Computed values

| compound | space group | system | method | remark | result |
|---|---|---|---|---|---|
| TiPd14Sn | P4/mmm | neutral Pd vacancy (site 2 of 5), 32-atom cell, from the pure elements | hybrid DFT (HSE06) | doubtful: it includes the strain energy of another functional's geometry | ΔE_f 1.3 eV |
| rhombohedral Mg3Rh3Ge | R-3m, no. 166 | neutral V_Mg, 28-atom simulation cell | DFT (r2SCAN) | - | average DOS within approximately ±0.4 eV of the Fermi level 0.281 states/eV per atom |